Calculated properties

Compound	Symmetry	System	Theory	Remark	Result
hydroxylated bixbyite Y2O3(111), with 3.1 bridging OH per nm², after replacing 2.1 OH per nm² by Br	-	surface area of 1.94 nm² per cell	r2SCAN+rVV10	-	VBM of the upper half of the slab vs. vacuum -6.53 eV; LUMO level of the upper half of the slab relative to vacuum -2.03 eV
cubic intermetallic Mo3Al	Pm-3n	substitutional W impurity at the Al site (W(Al)), chemical-potential range limited by precipitation of the pure elements or by vacancies forming spontaneously, without other compounds as competing phases	r2SCAN	not checked against measurements	heat of solution of bulk tungsten at the Mo-rich limit 0.86 eV; heat of solution of bulk tungsten at the Al-rich limit 1.89 eV
4H-SiC	P63mc	C on Si's site next to Mg on Si's site, 4H polytype, charge +1, spin 3/2, on the hexagonal site of Si and the quasi-cubic site of Si, about Cs symmetry, nucleus: C with 3 Si at 1.86 Å and 1 Mg at 2.24 Å, 5.23 Å from the atom with the most spin	r2SCAN on HSE06 geometries	in a test radical the isotropic part was over 25% off the all-electron value	¹³C Fermi contact term a 22.3 MHz; ¹³C anisotropic hyperfine parameter b (A∥ = a + 2b) 11.7 MHz
Si–Si bond cleavage by aqueous NH2O⁻ at the (100)-like SiF2-Si edge site of the H-terminated Si10 cage cluster	-	plus 3 explicit H2O, etchant conc. 1 M, proceeding associatively	r2SCAN-D4/SMD//B3LYP-D4	this method missed its lab check	Gibbs free energy of the product complex relative to the separated reactants at 25 °C -133.3 kJ mol⁻¹
amorphous SiOCN with 11 at.% H (Si40O40N18C10H14 model)	-	reaction Si-O + HCl → Si-Cl + H-O of one molecule with one Si-O bond, attack on Si bonded to 4 O, cleaving one typical 1.6 Å bond to O that bridges 2 Si at 142°	r2SCAN on r2SCAN+rVV10 geometries	barely checked against measurements; the glass is a bond-switching model; probably about 0.2 eV too low, to judge by coupled cluster on molecules; the attacked bond doesn't fully break	transition state energy ETS (referenced to the free gas and pristine glass) 1.87 eV; activation energy relative to the molecule's lowest-energy state next to the bond 1.82 eV
reaction Rh(C2H4)2(acac)* → Rh(CH3C(O)CHC(CH2)O)(C2H4)2* + H* on Rh(111) precovered with 15.9 Zn per nm²	-	1.57 nm² cell, acac: acetylacetonate	r2SCAN+rVV10//rev-vdW-DF2	the same calculation in rev-vdW-DF2 missed its lab check on clean surfaces' barriers; the slab's lower magnetic state isn't used; it binds differently on the clean surface	transition-state destabilization relative to the clean surface, both energies referenced to the gas (positive = less stable) 3.04 eV
single Fe adatom at a close-packed step on vicinal Au(100)	-	-	RPBE	the same calculation in r2SCAN+rVV10 missed its lab check on barriers	upper-terrace surface diffusion activation energy, hop mechanism 0.899 eV; step-edge diffusion barrier (hopping along the step's foot) 0.481 eV; barrier for adatom descent by rolling over the step edge, from the upper-edge site 1.041 eV; step-edge (Ehrlich–Schwoebel) barrier for interlayer hopping, descent saddle minus terrace saddle 0.166 eV; step-edge exchange barrier for downward transport, referenced to the adatom at the upper edge 0.130 eV; EES (exchange), descent saddle relative to terrace saddle -0.745 eV
V_As–O complex near the interface of Al2O3 with As-terminated GaAs(001)	-	0.7 Å inside the GaAs from interface 1, where its top As-terminated (001) surface meets Al2O3	HSE06	one site in one model	net spin moment of the cell at charge -1 0.00 μB; shortest bond distance from the O atom, to a neighbouring Al, charge state -1 1.703 Å; IAO partial charge on O (charge state -1) -0.97 e
tetragonal RuO2 (ruthenium dioxide)	P4_2/mnm	rutile-type structure, uniaxial tension along [100], other stresses relaxed	RPBE	-	σ_true at 1% tensile strain 1.14 GPa; σ_true at 2.5% tensile strain 3.04 GPa; σ_true at 5% tensile strain 6.55 GPa; σ_true at 7.5% tensile strain 10.6 GPa; σ_true at 10% tensile strain 15.1 GPa; σ_true at 12.5% tensile strain 19.8 GPa
single extra Zn atom in B- and P-containing silicate glass (BPSG) with 3 B and 2 P per 14 Si	-	Fermi level at the middle of the band gap	r2SCAN	not checked against measurements; the glass is a bond-switching model; no lower charge was tried	ground-state charge state 0.00 e
tetragonal NbAl3 (niobium trialuminide)	I4/mmm	D0₂₂, uniaxial tension along [100], other stresses relaxed	RPBE	the same calculation in r2SCAN missed its lab check; in r2SCAN an instability sets in before the peak	theoretical tensile strength, taken at the first true-stress peak 20.6 GPa
aqueous conversion of [CrO3(C2H4O2)] (tetrahedral, singlet, ligand bound by 1 carboxyl O, protonated at carboxyl O) to [CrO2(C2H3O2)(OH)] (trigonal bipyramidal, singlet, ligand bound by 2 carboxyl O)	-	balanced by liquid water; ligand, in any protonation state: acetate	LC-ωPBE-D3(BJ)/SMD//B3LYP-D4 with no outer waters	not checked against measurements	standard ΔG at 25 °C 11.4 kJ mol⁻¹
dication [Cu(NH2OH)3(H2O)3]²⁺ in water	-	octahedral, doublet, ligand bound by 1 O on N and 2 amine N, protonated at O on N ×2 and amine N; ligand, in any protonation state: hydroxylamine	B3LYP-D4/C-PCM with no outer waters	-	length of the O–H bond to the most positive H atom 0.972 Å; ZPVE 536.4 kJ mol⁻¹; CN of Cu 6
fluorinated m-HfO2(001) with 7.6 bridging F/nm²	-	surface Hf atom (bonded to 4 O and 2 F, and to N of the adsorbate; 0.9 Å below the adsorbate-free surface's top heavy atom; one of 2 alike) beside intact adsorbed Hf(NMe2)4, coverage = 0.95/nm2	r2SCAN ΔSCF on r2SCAN+rVV10 geometries	its lab check passed, but had no case like this; one of several forms of this termination; the surface is metastable, as it has a lower form; its calibration, in a metal, may not carry over; less sure for a transition metal in a compound	binding energy Eb of the hafnium 4f7/2 level with respect to the vacuum level of the surface without adsorbates (calibrated to one measured line) 22.47 eV
GaAs (gallium arsenide)	-	substitutional S impurity at the As site complexed with interstitial H (S(As)–H(i)), charge +1, spin 1/2, about C3v symmetry, nucleus: Ga with 1 H at 1.76 Å and 3 As at 2.42 Å, 3.36 Å from the atom with the most spin	r2SCAN on HSE06 geometries	this charge is never the stable one; the isotropic part lacks core polarization; in a test radical the isotropic part was over 25% off the all-electron value	isotropic hf interaction constant a of ⁶⁹Ga 417 MHz; anisotropic part (A∥ − a_iso)/2 of the ⁶⁹Ga hyperfine interaction 88.1 MHz
cubic Mo (molybdenum)	Im-3m	Mg_Mo + N_i defect complex, 108-site cell, d_pair = 1.91 Å, 4 host neighbors in common, CN(N–Mo) = 5	RPBE on rescaled r2SCAN geometries	not checked against measurements; the interaction reaches far, so further shells and periodic images may matter	binding energy of the complex (positive if association is favoured) 0.550 eV
amorphous In2O3 with an amorphous HfO2 overlayer	-	O atom (bonded to 4 In at 2.08 to 2.31 Å; 2.1 Å from the defect's centre; 3.2 Å into the amorphous In2O3 from the interface) at an O vacancy (charge +2; 1.3 Å into the amorphous In2O3 from the interface) in a stack	r2SCAN ΔSCF on HSE06 geometries	atoms' shifts narrowly missed their lab check; one small model of the interface; includes a wider rearrangement of the stack	O 1s core-level shift relative to the same atom in the defect-free structure 1.04 eV
amorphous In-Ga-Zn oxide (In:Ga:Zn = 1:4:1)	-	O atom (bonded to 1 In and 3 Ga; 2.93 Å from the defect) at an O vacancy holding one H (charge +1; as H on metal; the missing O was bonded to 1 In and 2 Ga; nearest metals Ga at 2.1 Å, In at 2.5 Å, Ga at 2.6 Å, Ga at 3.2 Å and Ga at 3.4 Å)	r2SCAN	such values missed their lab check; a learned potential made the glass	¹⁷O NMR quadrupolar coupling parameter C_Q 3.13 MHz; electric-field-gradient (EFG) asymmetry η 0.82
amorphous In-Ga-Zn oxide (In:Ga:Zn = 1:1:2)	-	O atom (bonded to 2 Ga and 1 Zn at 1.85 to 2.06 Å), defect-free, quenched sample 7	HSE06 on r2SCAN geometries	such values missed their lab check; a learned potential made the glass	¹⁷O NMR quadrupolar coupling parameter C_Q 4.50 MHz
bare (001) surface of C54-TiSi2	-	surface Ti atom (bonded to 8 Si, and to S of the adsorbate; level with the adsorbate-free surface's top heavy atom) beside intact adsorbed COS, coverage = 0.64/nm2	r2SCAN+rVV10	the thin slab distorts; the surface is metastable, as it has a lower form; partly dissociated, with a bond stretched by over 18%	shortest Ti-Si bond distance 2.55 Å; maximum bond distance r_max(Ti–Si) 2.94 Å; interatomic distance of the Ti-S bond (substrate to adsorbate) 2.53 Å
reaction Co(iPr-amd)2(g) + 2 BH3(g) → Co(s) + 2 BH2N(C(CH3)(NCH(CH3)2))(CH(CH3)2)(g) + H2(g)	-	iPr-amd: N,N'-diisopropylacetamidinate	RPBE//rev-vdW-DF2	this method missed its lab check, putting depositions too far uphill	reaction energy (electronic) -4.44 eV; free energy of reaction, ΔGr, at 200 °C and a partial pressure of 1 bar for each gas -4.40 eV; free energy of reaction, ΔGr, at 300 °C and a partial pressure of 1 bar for each gas -4.40 eV; free energy of reaction, ΔGr, at 400 °C and a partial pressure of 1 bar for each gas -4.40 eV
the gas-phase protolysis SiI2(OCH3)2 + HI → SiI3OCH3 + CH3OH	-	-	ωB97M-V//ωB97X-D3(BJ)	-	κ_Eck at 100 °C for the highest-lying TS 1; κ_Eck at 200 °C for the highest-lying TS 1; κ_Eck at 300 °C for the highest-lying TS 1; κ_Eck at 400 °C for the highest-lying TS 1
Ga-Zn-O in the amorphous phase (Ga:Zn at. ratio 2:1)	-	Ga atom (bonded to 4 O; 3.99 Å from the defect) at interstitial H (charge -1; as a hydroxyl; nearest metals Ga at 2.4 Å, Zn at 2.4 Å, Zn at 2.5 Å, Ga at 3.0 Å and Ga at 3.4 Å)	r2SCAN	not checked against measurements; a learned potential made the glass; metals trap two of the electrons; includes a lasting rearrangement of the glass; without the cell's charged background, about 0.2 eV higher per unit of positive charge; with the core hole its sign may differ	initial-state ΔBE(Ga 1s) vs. the Ga mean in the defect-free film -0.19 eV; defect-induced initial-state shift in the Ga 1s binding energy of the same atom -0.08 eV
a shorted capacitor of tetragonal (P4mm) PbTiO3 (001) between Al(001) electrodes	-	16 cation planes thick, ending in TiO2 below and PbO above, fcc Al strained to fit the film, abrupt single-domain model, polarized away from the top interface, at the interface that the polarization points away from	r2SCAN+rVV10	not checked against measurements; an electrode reconstructed	interlayer spacing between the last cation layer of the film and the first electrode layer 2.69 Å; first-layer buckling of the electrode 0.89 Å; net charge of the nearer electrode half by Bader partitioning, normalised to interface area 4.49 e/nm²; Bader atomic charge averaged over the film's outermost O atoms -1.50 e; height of the film's outermost O atom relative to its last cation plane 0.49 Å